Crystal  Space group  Case  Method  Electron affinity [eV]
B2NP  No. 160  (11-20) surface, film thickness 8.7 Å  PBE  4.59